DFT results

At the PET-MAD (a learned potential, unrelaxed) level, P substituting for Si in atomic layer 1 (site 2, coordinated by 1 Ti, 2 Ge and 2 Si) in sample 2 of an amorphous Ti0.33(Si,Ge)0.67 contact on Si0.5Ge0.5 shows a segregation energy with respect to a bulk site of -0.37 eV.
At the r²SCAN (VASP, relaxed, k points: 6) level, the Ga dopant occupying Si site 1 in layer 4 of an amorphous Ti0.62(Si,Ge)0.38 contact to Si0.5Ge0.5 (2 Ge and 2 Si nearest neighbors, sample 1) shows a segregation energy with respect to a bulk site of -0.115 eV, a ΔΦBn of 0.528 eV and a dopant-induced volume change ΔV of 2.01 Å3.
According to r²SCAN (our DFT code, on VASP's structure), substitutional C on Ge site 24 (7 Ti neighbors) in the amorphous Ti0.50(Si,Ge)0.50 contact layer on Si0.5Ge0.5 (wide sample 6) has a segregation energy with respect to a bulk site of -0.596 eV and a ΔΦBn of -0.0464 eV.
According to r²SCAN (VASP, relaxed, k points: 4), the phosphorus impurity occupying silicon site 1 in plane 5, surrounded by 4 Si, at an amorphous Ti0.33Si0.67 contact on silicon (sample 1) has a segregation energy with respect to a bulk site of -0.376 eV, a ΔΦBn of -0.988 eV and a dopant-induced volume change ΔV of -1.53 Å3.
At the PET-MAD (a learned potential, unrelaxed) level, the B dopant occupying Si site 1 in layer 3 of an amorphous Ti0.33(Si,Ge)0.67 contact to Si0.5Ge0.5 (1 Ge and 3 Si nearest neighbors, sample 3) shows a segregation energy with respect to a bulk site of 0.0366 eV.
At the PET-MAD (a learned potential, unrelaxed) level, As for Si in plane 1 (site 2, with 2 Ti, 2 Ge and 1 Si as neighbours) at a contact of amorphous Ti0.50(Si,Ge)0.50 on Si0.5Ge0.5, sample 16 shows a segregation energy with respect to a bulk site of -0.551 eV.
According to PET-MAD (a learned potential, unrelaxed), Sb for Si in plane 2 (site 4, with 1 Ti and 4 Si as neighbours) at a contact of amorphous Ti0.50Si0.50 on Si, sample 15 has a segregation energy with respect to a bulk site of -0.0604 eV.
At the PET-MAD (a learned potential, unrelaxed) level, the selenium impurity occupying silicon site 1 in plane 4, surrounded by 4 Si, at an amorphous Ti0.33Si0.67 contact on silicon (sample 1) shows a segregation energy with respect to a bulk site of -0.157 eV.
According to HSE06+SOC, Se substituting for Ge in plane 3 at the interface of amorphous Ti0.62(Si,Ge)0.38 on Si0.5Ge0.5 (site 3, with 1 Ti, 1 Ge and 2 Si neighbors, sample 3) has a segregation energy with respect to a bulk site of -2.28 eV and a ΔΦBn of -0.540 eV.
According to HSE06+SOC, In for Si in plane 4 (site 1, with 2 Ge and 2 Si as neighbours) at a contact of amorphous Ti0.50(Si,Ge)0.50 on Si0.5Ge0.5, wide sample 7 has a segregation energy with respect to a bulk site of -0.392 eV and a ΔΦBn of 0.300 eV.
At the r²SCAN (VASP, relaxed, spin orbit: False) level, Sb in place of Ge in the film of an a-Ti0.50(Si,Ge)0.50-on-Si0.5Ge0.5 contact (site 20 of wide sample 6, coordination 7 Ti + 1 Ge + 1 Si) shows a segregation energy with respect to a bulk site of -0.555 eV, a ΔΦBn of -0.00587 eV and a dopant-induced volume change ΔV of 5.63 Å3.
According to r²SCAN (VASP, relaxed, spin orbit: False), a-Ti0.50Si0.50/Si contact sample 25 with interstitial In in the film (site 1, neighbors: 1 Ti, 8 Si) has a segregation energy with respect to a bulk site of -1.15 eV, a ΔΦBn of 0.153 eV and a dopant-induced volume change ΔV of 8.88 Å3.
At the r²SCAN (VASP, relaxed) level, the C dopant occupying Si site 2 in plane 1 of an amorphous Ti0.33Si0.67 contact to Si (1 Ti and 4 Si nearest neighbors, sample 3) shows a segregation energy with respect to a bulk site of -0.21 eV, a ΔΦBn of 0.0987 eV and a dopant-induced volume change ΔV of -14.6 Å3.
At the PET-MAD (a learned potential, unrelaxed) level, the gallium impurity occupying silicon site 3 in plane 2, surrounded by 4 Si, at an amorphous Zr0.50Si0.50 contact on silicon (sample 1) shows a segregation energy with respect to a bulk site of 0.0472 eV.
According to r²SCAN (VASP, unrelaxed), As for Si in plane 1 (site 3, with 4 Ti and 2 Si as neighbours) at a contact of amorphous Ti0.50Si0.50 on Si, sample 14 has a segregation energy with respect to a bulk site of -0.842 eV and a ΔΦBn of -0.0504 eV.
At the PET-MAD (a learned potential, unrelaxed) level, Sn_Si in the film at the a-Ti0.62Si0.38/Si interface (sample 4, site 6, neighbors: 6 Ti, 3 Si) shows a segregation energy with respect to a bulk site of 1.76 eV.
According to PET-MAD (a learned potential, unrelaxed), Ga_Si in the film at the a-Ti0.50Si0.50/Si interface (sample 2, site 5, neighbors: 6 Ti, 3 Si) has a segregation energy with respect to a bulk site of 0.218 eV.
According to PET-MAD (a learned potential, unrelaxed), B_Si in the film at the a-Ti0.33Si0.67/Si interface (sample 4, site 14, neighbors: 6 Ti, 2 Si) has a segregation energy with respect to a bulk site of -0.102 eV.
According to PET-MAD (a learned potential, unrelaxed), S for Si in plane 1 (site 3, with 1 Ti, 1 Ge and 2 Si as neighbours) at a contact of amorphous Ti0.50(Si,Ge)0.50 on Si0.5Ge0.5, sample 1 has a segregation energy with respect to a bulk site of -1.37 eV.
According to r²SCAN (VASP, relaxed), the aluminum impurity occupying silicon site 3 in plane 2, surrounded by 4 Si, at an amorphous Ni0.50Si0.50 contact on silicon (sample 4) has a segregation energy with respect to a bulk site of -0.169 eV, a ΔΦBn of 0.191 eV and a dopant-induced volume change ΔV of 0.935 Å3.
At the PET-MAD (a learned potential, unrelaxed) level, wide sample 4 of the Si/amorphous Ti0.50Si0.50 junction with Si replaced by S at site 5 of the film (coordination shell of 6 Ti and 2 Si) shows a segregation energy with respect to a bulk site of -1.73 eV.
According to PET-MAD (a learned potential, unrelaxed), substitutional Sn on Si site 1 (3 Ge and 1 Si neighbours) in plane 2 of the a-Ti0.50(Si,Ge)0.50/Si0.5Ge0.5 contact (wide sample 2) has a segregation energy with respect to a bulk site of 0.139 eV.